First-principles data

We ran GGA-PBEsol on Ag2ScAlO4 (space group P2/c) (2 + 2 superlattice) and found that its direction-averaged optical dielectric constant is 6.185 and its n_∞ (orientational average) is 2.487. When MgP2 (space group I4122) is calculated with GGA-PBEsol (remark: doubtful), the direction-averaged optical dielectric constant is 9.139 and the n_∞ (orientational average) is 3.023. When CsRbH2Te2 (space group Pm) (1 + 1 superlattice) is calculated with r2SCAN+D3(BJ)-ATM, the direction-averaged optical dielectric constant is 3.199 and the n_∞ (orientational average) is 1.789. We ran GGA-PBEsol on ZrSnSe2S2 (space group C2) (1 + 1 superlattice) (remark: doubtful) and found that its direction-averaged optical dielectric constant is 7.172 and its n_∞ (orientational average) is 2.678.